{"formula": "scandium antimonide (ScSb)", "sg": "P6₃/mmc, no. 194", "case": "at 2 GPa", "xc": "r2SCAN", "phonon resistivity ρph perpendicular to c at T = 300 K [micro-ohm cm]": 17.05, "phonon contribution to the c-axis resistivity at 300 K [micro-ohm cm]": 28.31, "total EPC strength λ": 0.084, "conduction-electron mean free path at 300 K [nm]": 28.28}
{"formula": "intermetallic SrZnSn", "sg": "P6₃/mmc, no. 194", "xc": "PBEsol", "remark": "doubtful", "phonon resistivity ρph perpendicular to c at T = 300 K [micro-ohm cm]": 49.79, "phonon contribution to the c-axis resistivity at 300 K [micro-ohm cm]": 242.8, "total EPC strength λ": 0.227, "conduction-electron mean free path at 300 K [nm]": 25.26}
{"formula": "intermetallic TiRuAuSn", "sg": "I4̄m2, no. 119", "xc": "PBEsol", "remark": "doubtful", "phonon resistivity ρph perpendicular to c at T = 300 K [micro-ohm cm]": 175.4, "phonon contribution to the c-axis resistivity at 300 K [micro-ohm cm]": 237.6, "total EPC strength λ": 2.099, "conduction-electron mean free path at 300 K [nm]": 0.913}
{"formula": "strontium calcium silicide (SrCaSi₄)", "sg": "I4̄m2, no. 119", "xc": "PBEsol", "phonon resistivity ρph perpendicular to c at T = 300 K [micro-ohm cm]": 22.76, "phonon contribution to the c-axis resistivity at 300 K [micro-ohm cm]": 43.92, "total EPC strength λ": 0.378, "conduction-electron mean free path at 300 K [nm]": 8.764}
{"formula": "titanium zirconium germanide (TiZrGe)", "sg": "P4/nmm, no. 129", "case": "at the lattice parameters of TiVGe", "xc": "r2SCAN", "phonon resistivity ρph perpendicular to c at T = 300 K [micro-ohm cm]": 25.91, "phonon contribution to the c-axis resistivity at 300 K [micro-ohm cm]": 24.80, "total EPC strength λ": 0.405, "conduction-electron mean free path at 300 K [nm]": 6.343}
{"formula": "intermetallic CaAuZn₂Sn", "sg": "I4mm, no. 107", "xc": "r2SCAN", "phonon resistivity ρph perpendicular to c at T = 300 K [micro-ohm cm]": 22.66, "phonon contribution to the c-axis resistivity at 300 K [micro-ohm cm]": 15.98, "total EPC strength λ": 0.632, "conduction-electron mean free path at 300 K [nm]": 6.423}
{"formula": "calcium palladium telluride (CaPdTe)", "sg": "P6̄m2, no. 187", "case": "at the lattice parameters of SrPdTe", "xc": "r2SCAN", "remark": "doubtful", "phonon resistivity ρph perpendicular to c at T = 300 K [micro-ohm cm]": 179.1, "phonon contribution to the c-axis resistivity at 300 K [micro-ohm cm]": 239.8, "total EPC strength λ": 0.390, "conduction-electron mean free path at 300 K [nm]": 5.463}
{"formula": "VPdAl2", "sg": "P4/mmm", "xc": "r2SCAN", "phonon resistivity ρph perpendicular to c at T = 300 K [micro-ohm cm]": 14.92, "phonon contribution to the c-axis resistivity at 300 K [micro-ohm cm]": 14.66, "total EPC strength λ": 0.225, "conduction-electron mean free path at 300 K [nm]": 8.486}